[PBEsol] GaTi2N [R-3m], at 10 GPa: electronic density of states near the Fermi level (within about 0.2 eV) = 0.369 states/eV per atom, average Fermi velocity = 3.674 10⁵ m/s
[MS-PBEl] Heusler GaMnCo2, +4.5% [111] uniaxial strain: electronic density of states near the Fermi level (within about 0.2 eV) = 0.618 states/eV per atom, average Fermi velocity = 2.257 10⁵ m/s, DOS spin polarization near EF = 46.75 %, maximum atom-resolved spin moment = 2.867 Bohr magnetons, energy relative to the unstrained structure = 22.59 meV/atom, uniaxial stress (tension positive) = 13.63 GPa; vs expt.: unstrained GaMnCo2 (L21, Fm-3m): ordered moment = 3 μB (for Mn)
[r2SCAN+SOC] TiWSi2 [P21/m]: electronic density of states near the Fermi level (within about 0.2 eV) = 0.466 states/eV per atom
[HSE12] CuRhHfSi2 [I-4m2]: electronic density of states near the Fermi level (within about 0.2 eV) = 0.265 states/eV per atom
[BEEF-vdW] hexagonal Pd2Si: electronic density of states near the Fermi level (within about 0.2 eV) = 0.222 states/eV per atom
[LDA] InZn2Nb3 [P4/mmm]: electronic density of states near the Fermi level (within about 0.2 eV) = 0.513 states/eV per atom
[r2SCAN-L] Hf3Se2 [I4/mmm], +0.5% uniaxial strain along [110]: electronic density of states near the Fermi level (within about 0.2 eV) = 0.310 states/eV per atom
[r2SCAN] LaCuSb2 [P4/nmm] (remark: doubtful): electronic density of states near the Fermi level (within about 0.2 eV) = 0.262 states/eV per atom
[SCAN] AlNi7 [I4/mmm], (100) biaxial strain, ε = +1.5%: electronic density of states near the Fermi level (within about 0.2 eV) = 0.877 states/eV per atom, DOS spin polarization near EF = -55.88 %, maximum atom-resolved spin moment = 0.753 Bohr magnetons
[BEEF-vdW] ZrWN [Imma]: electronic density of states near the Fermi level (within about 0.2 eV) = 0.439 states/eV per atom
[HSEsol] Ti4N3 [Cmmm]: electronic density of states near the Fermi level (within about 0.2 eV) = 0.388 states/eV per atom
[LDA] SnInPt2 [P4/mmm], in the Rh2InSn lattice: electronic density of states near the Fermi level (within about 0.2 eV) = 0.314 states/eV per atom, average Fermi velocity = 8.937 10⁵ m/s